DFT results

Within TPSS, C2 Cr3 N4 Nb3 [#156] is found to have a magnetic moment of 0.54 μB per atom.

Na2SrBe2F8 [R-3m] was studied in HSE06, where its formation energy equals -3.42 eV per atom.